Simulation summary

V2MoO8 [Cmm2], under biaxial strain of +2% in the (010) plane, other dimensions fixed by GW (G0W0 from r2SCAN) => calculated bandgap energy 2.09 eV
ordered Mo1.5W1.5Si [R32], (0001) in-plane biaxial strain of +1% by r²SCAN => average volume per atom 14.9 Å3/atom